According to HISS, a near-interfacial V_O center in the Al2O3 (amorphous)/β-Ga2O3(-201) stack (1.0 Å into the amorphous Al2O3 from interface 2, total charge 0, reaction: the O vacancy + H2 → 2 H on its cations) (remark: one path at one site in one model; not checked against measurements) has an E_a (forward) of 1.19 eV, a reverse barrier of 3.22 eV and a reaction energy of -2.03 eV. According to HSE06//r2SCAN+rVV10, HF-covered hexagonal La2O3(0001) (7.5 HF per nm², starting from the bare surface) (cell area 1.20 nm²) (remark: a rebuilt layer, which a real surface needn't reach) has a valence band edge of the top half of the slab, referenced to the vacuum level of -4.30 eV and a conduction band minimum of the slab's upper half relative to vacuum of -0.72 eV. According to HISS + one-dimensional multiphonon theory with HSE06 coupling, the N_Si–Sn_Si center in c-Si (spin state with total moment 1 μB for defect charge 0 and 0 μB for defect charge -1) (remark: from an extrapolated curve; other routes probably dominate; such values missed their lab check badly, and real capture can be far faster) has a hole capture cross section by direct multiphonon emission at 300 K for the defect in charge state -1 of 1.1e-22 cm². According to CCSD(T)//ωB97X-D3(BJ), the gas-phase dissociative ionization e⁻ + IrH(chd) → Ir(chd)⁺ + H + 2 e⁻ (chd: 1,3-cyclohexadiene) (remark: not checked against measurements; some of this molecule's thresholds have a large triples correction) has a thermochemical reaction threshold ΔE(0 K) of 9.84 eV. At the binary-encounter-Bethe (BEB) theory on G0W0 levels//ωB97X-D3(BJ) level, gaseous tBu-amd (name: the neutral radical of the N,N'-di-tert-butylacetamidinato ligand) (remark: not checked against measurements) shows a total electron-impact ionization cross section Q_ion(70 eV) of 32.9 Å², a total electron-impact ionization cross section Q_ion(100 eV) of 32.0 Å², a total electron-impact ionization cross section Q_ion(200 eV) of 25.3 Å², a total electron-impact ionization cross section Q_ion(500 eV) of 14.8 Å² and a total electron-impact ionization cross section Q_ion(1000 eV) of 8.95 Å². According to HSE06 on r2SCAN+rVV10 geometries, B3-type ZnO:Si with cation-site occupancies of 4.17% Si and 4.17% compensating vacancies (fully relaxed, single Zn44Si2O48 SQS) (remark: this method missed its lab check) has a theoretical bandgap (counting any defect levels) of 2.22 eV. According to r2SCAN meta-GGA, ZnO in P63mc, no. 186 (WZ, [2-1-13] tension, other σ_ij = 0) has a transverse strain perpendicular to the loading direction and to [01-10] at 20.6% tensile strain of -16.6 %. According to RPBE, Sc at the bcc Mo Σ9 (221)[1-10] symmetric tilt GB (area per solute atom of 0.89 nm²) (remark: only its sign in r2SCAN was checked against measurements) has a Rice-Wang change in cleavage work per impurity atom (negative when embrittling), impurity left in place on cleavage of 0.05 eV. According to r2SCAN+rVV10//rev-vdW-DF2, surface-bound N(CH3)2 on the mixed Al/Ru-terminated (110) plane of RuAl (A = 1.01 nm²) (remark: not checked against measurements; the slab's lower magnetic state isn't used) has an adsorbate formation energy, averaged over all adsorbates at 1.0/nm², with respect to CH4(g), NH3(g) and H2(g) of 1.42 eV, an adsorbate formation energy, averaged over all adsorbates at 2.0/nm², with respect to CH4(g), NH3(g) and H2(g) of 1.45 eV, an adsorbate formation energy, averaged over all adsorbates at 3.0/nm², with respect to CH4(g), NH3(g) and H2(g) of 1.45 eV, an adsorbate formation energy, averaged over all adsorbates at 3.9/nm², with respect to CH4(g), NH3(g) and H2(g) of 1.44 eV, an adsorbate formation energy, averaged over all adsorbates at 4.9/nm², with respect to CH4(g), NH3(g) and H2(g) of 1.58 eV and an adsorbate formation energy, averaged over all adsorbates at 5.9/nm², with respect to CH4(g), NH3(g) and H2(g) of 1.89 eV. At the HSE06-D3(BJ)//r2SCAN+rVV10 level, the etch step (*Ge)(*GeH)GeF2 + HF(g) + H2O(g) → (*GeH)GeF3 + *GeH + H2O(g) (HF breaking the Ge-Ge back bond, with H2O as the proton's relay; once the site has reacted with 1 HF) on Ge(110) with a single hydrogen atom chemisorbed on each first-layer germanium atom (in-plane cell area of 1.36 nm²) (remark: its k-points omit Γ, so the gap may be too wide) shows a theoretical electronic gap of the starting thin slab model, counting surface states of 2.41 eV, a highest occupied level of the slab relative to the vacuum level before reaction of -5.42 eV and a slab conduction band minimum (CBM) including surface states, relative to vacuum, before reaction of -3.01 eV. According to r2SCAN meta-GGA, the Al_Ge–Si_Ge center in quartz-type GeO2 (charge -1, C1 symmetry, local vibrational mode: the 9th highest of 11, in a phonon gap) (remark: its lab check passed, but had no case like this) has a vibrational frequency in the harmonic approximation of 393 cm-1 and a harmonic frequency with the defect's ²⁸Si replaced by ³⁰Si of 391 cm-1. According to r2SCAN-D4//ωB97X-D3(BJ), the gas-phase reaction of the precursor Rh(C2H4)2(acac) with the co-reactant CH3CH2I, giving Rh(C2H4)2(C2H5)(acac)I by oxidative addition (acac: acetylacetonate) (remark: the same calculation in ωB97M-V missed its lab check on transition metals' reaction enthalpies) has a H(products) − H(reactants) at 298 K of -16.1 kJ mol⁻¹.